V_N carrying 2 extra F atoms near the HfO₂/GaN(0001) heterointerface, 1.5 Å into the GaN from interface 1, the Ga face, (0001), of GaN against HfO2 by HSE06 (remark: one site in one model; the defect moves or rebonds away from this site; includes a wider rearrangement of the stack; not checked against measurements) => binding energy (positive if bound) relative to 2 free F atoms (charge +1 before and after) 8.45 eV, binding energy (positive if bound) relative to 2 free F atoms (Fermi level at the VBM of GaN) 5.10 eV, binding energy (positive if bound) relative to 2 free F atoms (Fermi level at mid-gap of GaN) 8.31 eV, binding energy (positive if bound) relative to 2 free F atoms (Fermi level at the CBM of GaN) 8.45 eV